La2CdN (space group Cmcm) by r2SCAN → magnetic moment 0.0 μB per atom
monoclinic CuCd$_{2}$GaSe$_{2}$S$_{2}$ (space group Cm) by r2SCAN+rVV10 → shear modulus 14 GPa, Young's modulus 39 GPa
orthorhombic NdBO$_{3}$ (neodymium orthoborate) (space group Pnma) by the Bethe-Salpeter equation (on r2SCAN's bands, from G0W0's gap) (remark: 4f levels left out) → calculated photon energy of the first bright exciton (counted from G0W0's gap) 6.85 eV
α-Ga$_{4}$GeO$_{8}$ (space group C2/m) by r2SCAN → lattice thermal conductivity along a at 300 K by the Boltzmann equation in r2SCAN 9.36 W/(m K), lattice thermal conductivity along b at 300 K by the Boltzmann equation in r2SCAN 22.55 W/(m K), lattice thermal conductivity along c at 300 K by the Boltzmann equation in r2SCAN 12.29 W/(m K), free path beyond which half of the heat is carried at 300 K by the Boltzmann equation in r2SCAN 55.8 nm, mean lattice thermal conductivity with one isotope of each element at 300 K by the Boltzmann equation in r2SCAN 15.20 W/(m K), share of the heat-carrying phonons' scattering that is by four-phonon collisions at 300 K by the Boltzmann equation in r2SCAN 4.4 %
Y3AuO (space group Pnma), (100) surface by r2SCAN+rVV10 → work function 2.9 eV
orthorhombic Y$_{2}$NiZn (space group Amm2) by r2SCAN → mean linear thermal expansion at 300 K in the full quasi-harmonic approximation by r2SCAN 12.6 10⁻⁶/K, share of the positive part of the expansion at 300 K that modes with a negative Grüneisen parameter cancel, by r2SCAN 0.00 %
PdGe2 (space group Pnnm) by phonons alone in r2SCAN, at 300 K → mean free path of electrons at 300 K in r2SCAN, with any correction for spin-orbit coupling 7.5 nm, phonon-limited resistivity at 300 K 19.64 μΩ cm
CaGeN2 (space group I-42d), (110) surface by r2SCAN → surface energy 1.5 J/m²
tetragonal ZnIn$_{2}$SnP$_{4}$ (space group I$\bar{4}$), temperature: 600, bands: hse06, carriers: holes, doping: 19 by r2SCAN's bands fitted to HSE06's (with spin-orbit coupling) → band gap of the bands used, in HSE06 with spin-orbit coupling 1.43 eV
trigonal AgSn$_{2}$Se$_{3}$(01$\bar{1}$3) surface (space group P$\bar{3}$m1) by r2SCAN+rVV10 (remark: perhaps lowered by a distortion) → surface energy 0.4 J/m²
orthorhombic CaLa$_{2}$Ru$_{6}$P$_{6}$ (space group Immm) by r2SCAN → magnetic moment 0.0 μB per atom
tetragonal LaCo$_{2}$Ge$_{2}$ (space group I4/mmm) by r2SCAN → formation energy -0.5 eV per atom
beta-silver metavanadate (space group Cm) by TASK → calculated excess of the least direct gap over the band gap in TASK 0.01 eV
monoclinic Mo$_{3}$Al$_{2}$Si$_{4}$ (space group C2) by r2SCAN → spin polarisation of the current, negative for the minority spin 0.00 %, lowest plasma frequency of any direction 1.95 eV, highest plasma frequency of any direction 3.51 eV, resistivity times mean free path 22.3 10⁻¹⁶ Ω m², resistivity times mean free path, along the best axis 14.4 10⁻¹⁶ Ω m², resistivity times mean free path, along the worst axis 32.2 10⁻¹⁶ Ω m²
Th2CI3 (space group C2/m), (20-1) surface by r2SCAN → surface energy 0.0 J/m²
Ca2MnTiO6 (space group P21/c) by harmonic phonons in HSE06 (as a correction to r2SCAN's, with PBEsol+U's Born charges) → mean phonon frequency by HSE06 364 cm⁻¹, zero-point energy by HSE06 67.7 meV per atom, lowest phonon among the waves that double the cell (negative if imaginary) by HSE06 104 cm⁻¹, top of the phonon spectrum by HSE06 831 cm⁻¹, root-mean-square displacement of O along one axis at 0 K by HSE06 0.0548 Å, mean force constant of O by HSE06 203 N/m